Calculated properties

At the PBE+D3 level, a two-dimensional (2D) nanosheet of Cu2Te4BrCl shows an energy of mixing from CuTe2Cl and CuTe2Br as such sheets of 0.363 meV/atom.